Simulation summary

Y2Pt8P in Cm, neutral Y-on-Pt antisite defect (site 2 of 5), periodic cell with 33 atoms by DFT-r2SCAN (remark: doubtful: the result may have an error that comes from the set-up or the analysis) => average outward displacement of the defect's nearest neighbors 0.404 Å
Ag2AuSn in P4/mmm, neutral Sn-on-Au antisite, 32-atom cell by DFT-r2SCAN => average outward displacement of the defect's nearest neighbors 0.064 Å, max. displacement of host atoms 0.108 Å
InAl3As3Sb in P1, neutral Sb-on-Al antisite defect (next to 2 As and 2 Sb), periodic cell with 32 atoms by DFT-r2SCAN => average outward displacement of the defect's nearest neighbors 0.275 Å, max. displacement of host atoms 0.475 Å
Ti2RuPt5 in Pbam, neutral vacancy on the Pt sublattice (site 3 of 3), periodic cell with 32 atoms by DFT-r2SCAN => average outward displacement of the defect's nearest neighbors -0.059 Å, max. displacement of host atoms 0.116 Å
Mg3Y3IrCuZn in P3, neutral vacancy on the Mg sublattice, periodic cell with 27 atoms by DFT-r2SCAN => average outward displacement of the defect's nearest neighbors -0.009 Å, max. displacement of host atoms 0.187 Å
ordered In0.75Ga0.25P in R3m, neutral vacancy on the P sublattice (site 3 of 8), periodic cell with 48 atoms by DFT-PBEsol => average outward displacement of the defect's nearest neighbors -0.328 Å, max. displacement of host atoms 0.372 Å
K3LiIrO4 in C2/c, neutral Li vacancy, 36-atom cell by DFT-r2SCAN => average outward displacement of the defect's nearest neighbors 0.079 Å, max. displacement of host atoms 0.116 Å
NaYP2S6 in P-1, neutral P-on-S antisite (site 5 of 6), 40-atom cell by DFT-r2SCAN => average outward displacement of the defect's nearest neighbors 0.011 Å, max. displacement of host atoms 0.262 Å